Crystal  System  Method  Remark  r(I-Ti) [Å]  r(I_ads–Co_surf) [Å]  r(I_ads–Si_surf) [Å]  Perpendicular height above the outermost heavy atom of the adsorbate-free substrate [Å]
(111)-oriented CoSi$_{2}$ with a bare surface ending in the atomic planes Si, Co, Si  I atom (bonded to Ti, and to Co and Si of the surface; one of 2 alike) of intact adsorbed TiI4, coverage = 0.91/nm2  r²SCAN+rVV10  partly dissociated, with a bond stretched by over 18%; at best metastable, as a reacted form is lower  3.11  2.67  2.74  2.1